According to RPBE, P at the (10-13)[1-210] symmetric tilt grain boundary in hcp Ru (one solute atom per 0.67 nm²) (remark: the same calculation in r2SCAN missed its lab check) has a min E_seg vs. substitutional solute in bulk Ru (E_seg < 0: segregation favored) of -1.03 eV.